First-principles data

| formula | symmetry | theory | remark | result |
|---|---|---|---|---|
| La₅Sc₃ | Cmmm, no. 65 | DFT (r2SCAN) | - | single-crystal elastic constant C11 40.0 GPa; single-crystal elastic constant C12 27.6 GPa; single-crystal elastic constant C13 29.2 GPa; single-crystal elastic constant C22 47.6 GPa; single-crystal elastic constant C23 17.2 GPa; single-crystal elastic constant C33 50.7 GPa |
| Cu3AsSeS3 | Cm | DFT (r2SCAN) | - | single-crystal elastic constant C46 -0.1 GPa |
| BaAg₂In₁₀ | Fmmm, no. 69 | DFT (r2SCAN) | - | single-crystal elastic constant C11 74.3 GPa; single-crystal elastic constant C12 33.1 GPa; single-crystal elastic constant C13 34.0 GPa; single-crystal elastic constant C22 77.1 GPa; single-crystal elastic constant C23 33.5 GPa; single-crystal elastic constant C33 47.9 GPa |
| Sm₃Co₂Ge₄ | C2/m, no. 12 | DFT (r2SCAN) | - | single-crystal elastic constant C44 49.1 GPa; single-crystal elastic constant C55 50.6 GPa; single-crystal elastic constant C66 74.5 GPa; single-crystal elastic constant C15 13.2 GPa; single-crystal elastic constant C25 6.3 GPa; single-crystal elastic constant C35 -13.7 GPa |
| TiNbZnIn | Pmmm, no. 47 | DFT (r2SCAN) | - | single-crystal elastic constant C11 168 GPa; single-crystal elastic constant C12 106 GPa; single-crystal elastic constant C13 104 GPa; single-crystal elastic constant C22 169 GPa; single-crystal elastic constant C23 114 GPa; single-crystal elastic constant C33 178 GPa |
| C12H11ClN4O | P-1 | r2SCAN+rVV10 | - | single-crystal elastic constant C44 7.2 GPa; single-crystal elastic constant C55 10.3 GPa; single-crystal elastic constant C66 12.0 GPa; single-crystal elastic constant C14 -4.5 GPa; single-crystal elastic constant C15 -4.9 GPa; single-crystal elastic constant C16 10.2 GPa |
| Sc₃GaO₆ | Cmc2₁, no. 36 | DFT (r2SCAN) | - | single-crystal elastic constant C44 64.6 GPa; single-crystal elastic constant C55 62.4 GPa; single-crystal elastic constant C66 32.5 GPa |
| SrCuZn | P6̄m2, no. 187 | DFT (r2SCAN) | - | single-crystal elastic constant C11 76.1 GPa; single-crystal elastic constant C12 43.7 GPa; single-crystal elastic constant C13 30.6 GPa; single-crystal elastic constant C33 52.4 GPa; single-crystal elastic constant C44 16.0 GPa |
| In₂SnTe₄ | I4̄, no. 82 | r2SCAN+rVV10 | elastically unstable | single-crystal elastic constant C11 57.0 GPa; single-crystal elastic constant C12 18.7 GPa; single-crystal elastic constant C13 15.7 GPa; single-crystal elastic constant C33 14.7 GPa; single-crystal elastic constant C44 10.3 GPa; single-crystal elastic constant C66 -6.2 GPa |
| ScZrRuGa | P4mm, no. 99 | DFT (r2SCAN) | - | single-crystal elastic constant C11 228 GPa; single-crystal elastic constant C12 73.3 GPa; single-crystal elastic constant C13 102 GPa; single-crystal elastic constant C33 153 GPa; single-crystal elastic constant C44 76.7 GPa; single-crystal elastic constant C66 71.6 GPa |
| C₇H₇CoNO₆ | C2/c, no. 15 | r2SCAN+rVV10 | - | single-crystal elastic constant C46 -2.1 GPa |
| SrPdZnSb2 | P4/nmm | DFT (r2SCAN) | - | single-crystal elastic constant C11 81.6 GPa; single-crystal elastic constant C12 54.9 GPa; single-crystal elastic constant C13 57.2 GPa; single-crystal elastic constant C33 88.9 GPa; single-crystal elastic constant C44 26.4 GPa; single-crystal elastic constant C66 23.7 GPa |
| MgTiNiIr | F4̄3m, no. 216 | DFT (r2SCAN) | - | single-crystal elastic constant C11 179 GPa; single-crystal elastic constant C12 162 GPa; single-crystal elastic constant C44 93.7 GPa |
| Hf₃GaC | Cmcm, no. 63 | DFT (r2SCAN) | - | single-crystal elastic constant C11 306 GPa; single-crystal elastic constant C12 103 GPa; single-crystal elastic constant C13 86.7 GPa; single-crystal elastic constant C22 234 GPa; single-crystal elastic constant C23 88.9 GPa; single-crystal elastic constant C33 323 GPa |
| SrYAgSe₃ | Cmcm, no. 63 | r2SCAN+rVV10 | - | single-crystal elastic constant C11 109 GPa; single-crystal elastic constant C12 36.0 GPa; single-crystal elastic constant C13 28.2 GPa; single-crystal elastic constant C22 81.6 GPa; single-crystal elastic constant C23 29.8 GPa; single-crystal elastic constant C33 92.4 GPa |
| NaB(OH)₄ | P2₁/c, no. 14 | r2SCAN+rVV10 | - | single-crystal elastic constant C44 15.3 GPa; single-crystal elastic constant C55 20.6 GPa; single-crystal elastic constant C66 5.0 GPa; single-crystal elastic constant C15 -3.3 GPa; single-crystal elastic constant C25 -4.4 GPa; single-crystal elastic constant C35 -0.5 GPa |